| Formula | Case | Method | Remark | Result |
|---|---|---|---|---|
| aqueous [CoF3(H2O)3]⁻ | octahedral, quartet | B3LYP-D4/C-PCM with 12 explicit outer waters | - | mean bond length from Co to F 2.076 Å; mean bond length from Co to water 2.159 Å; number of hydrogen bonds donated to the outer waters 6; number of hydrogen bonds accepted from the outer waters 9 |
| aqueous-phase [CoF3(OH)(H2O)2]− | octahedral, spin multiplicity 1 | B3LYP-D4/C-PCM with 12 explicit outer waters | a species may have a lower form; a structure keeps a stray imaginary mode | mean bond length from Co to F 1.872 Å; mean bond length from Co to hydroxide 1.879 Å; mean bond length from Co to water 1.957 Å; number of hydrogen bonds donated to the outer waters 5; number of hydrogen bonds accepted from the outer waters 8 |